When ZnHg₂BiI₃ (space group Pm, monoclinic) is calculated with r²SCAN, the average distance between Hg and its 2 nearest neighbours is 2.823 Å and the average distance between Zn and its 2 nearest neighbours is 2.609 Å.